Simulation summary

With r2SCAN+rVV10, we obtain for monoclinic Ca₃RhBi₃ (P2₁/m) a formation energy of -0.78 eV/atom.
Calculations on tetragonal Mg₂ZrO₃ (I4̄m2) with r2SCAN yield a formation energy of -2.89 eV/atom.
Calculations on cubic Ir₂O₃ (Ia3̄) with r2SCAN yield a formation energy of -0.36 eV/atom.
Calculations on monoclinic Zn₂GaSbN₄ (Pc) with r2SCAN+rVV10 yield a formation energy of -0.22 eV/atom.